{"formula": "Cu2O", "sg": "Pn-3m", "case": "Ar migration by the interstitial mechanism, path: the lowest for long-range travel, charge 0", "xc": "DFT (r2SCAN)", "remark": "a rival form or path lies close; an unconfirmed saddle; depends on the cell's size; not checked against measurements", "migration barrier at a hydrostatic volume change of +1.5% [eV]": 0.261, "migration barrier at +2% biaxial strain in the (001) plane in the most favourable orientation [eV]": 0.018, "migration barrier at -1% strain under uniaxial stress along [110] in the most favourable orientation [eV]": 0.066, "migration barrier at +1% strain under uniaxial stress along [110] in the most favourable orientation [eV]": 0.048}